According to DD-PBE0 + transition-state theory with r2SCAN prefactors, interstitial hydrogen in amorphous indium aluminum zinc oxide (In:Al:Zn = 3:1:2) (average of all samples) (remark: a learned potential made the glass; the activation energy is too high, to judge by measurements on In-Ga-Zn oxides) has an Ea of defect diffusion in charge state +1, 100–400 °C of 1.27 eV.
According to r2SCAN + transition-state theory, hydrogen interstitial (H_i) in amorphous SnO2 (independent structural model 3 with 156 atoms) (remark: a learned potential made the glass; the activation energy is too high, to judge by measurements on In-Ga-Zn oxides) has an Ea of defect diffusion in charge state +1, 100–400 °C of 1.12 eV and a log10 of the diffusion prefactor in cm²/s (charge +1, 100 to 400 °C) of -2.7.
At the HSE06 + transition-state theory with r2SCAN prefactors level, H interstitial in an amorphous In-Si mixed oxide (In:Si = 5:1 by moles of metal) (independent structural model 2 with 155 atoms) (remark: a learned potential made the glass; the activation energy is too high, to judge by measurements on In-Ga-Zn oxides) shows an Ea of defect diffusion in charge state +1, 100–400 °C of 1.27 eV and a log10 of the diffusion prefactor in cm²/s (charge +1, 100 to 400 °C) of -1.4.
According to DD-PBE0 + transition-state theory with r2SCAN prefactors, oxygen vacancy (V_O) in low-density amorphous InGaZnO4 (ρ = 5.24 g/cm³) (independent structural model 3 with 168 atoms) (remark: a learned potential made the glass; not checked against measurements; corrected for the glass's own relaxation) has an Ea of defect diffusion in charge state +2, 100–400 °C of 1.67 eV and a log10 of the diffusion prefactor in cm²/s (charge +2, 100 to 400 °C) of -0.2.
At the HSE06 + transition-state theory with r2SCAN prefactors level, interstitial H in amorphous In-Ga-Sn-Zn oxide (In:Ga:Sn:Zn = 2:1:1:2) (145-atom sample no. 5) (remark: a learned potential made the glass; the activation energy is too high, to judge by measurements on In-Ga-Zn oxides) shows an Ea of defect diffusion in charge state +1, 100–400 °C of 1.30 eV and a log10 of the diffusion prefactor in cm²/s (charge +1, 100 to 400 °C) of -0.9.
At the DD-PBE0 + transition-state theory with r2SCAN prefactors level, H interstitial in an amorphous In-Ge mixed oxide (In:Ge = 5:1 by moles of metal) (independent structural model 4 with 155 atoms) (remark: a learned potential made the glass; the activation energy is too high, to judge by measurements on In-Ga-Zn oxides) shows an Ea of defect diffusion in charge state +1, 100–400 °C of 1.12 eV and a log10 of the diffusion prefactor in cm²/s (charge +1, 100 to 400 °C) of -1.9.
According to HSE06 + transition-state theory with r2SCAN prefactors, H interstitial in an amorphous In-Sn mixed oxide (In:Sn = 5:1 by moles of metal) (independent structural model 1 with 155 atoms) (remark: a learned potential made the glass; the activation energy is too high, to judge by measurements on In-Ga-Zn oxides) has an Ea of defect diffusion in charge state +1, 100–400 °C of 1.26 eV and a log10 of the diffusion prefactor in cm²/s (charge +1, 100 to 400 °C) of -2.2.
At the HISS + transition-state theory with r2SCAN prefactors level, interstitial hydrogen in amorphous indium tungsten zinc oxide (In:W:Zn = 3:1:2) (independent structural model 5 with 155 atoms) (remark: a learned potential made the glass; the activation energy is too high, to judge by measurements on In-Ga-Zn oxides) shows an Ea of defect diffusion in charge state +1, 100–400 °C of 1.19 eV and a log10 of the diffusion prefactor in cm²/s (charge +1, 100 to 400 °C) of -2.0.